Calculated properties

crystal, space group, method, permittivity at 633 nm (ε1), permittivity at 633 nm (ε2)
monoclinic LuY3S4, C2/m, r²SCAN, -8.0, 1.9
tetragonal Cu12Al3Si, P4/mmm, r²SCAN, -10, 7.4